DFT results

Crystal, System, Functional, r_C–I (breaking bond) [angstrom], Breaking-bond C-I MBO, Forming Rh–C bond length [angstrom], Forming-bond Rh-C Mayer BO, Forming Rh–I bond length [angstrom], Forming-bond Rh-I Mayer BO
first-order saddle point along the gas-phase oxidative-addition pathway from RhCl(CO)2 + CH3CH2I to Rh(C2H5)ClI(CO)2, reaction path with spin multiplicity 1, ωB97X-D3(BJ), 2.60, 0.52, 2.41, 0.45, 2.56, 0.73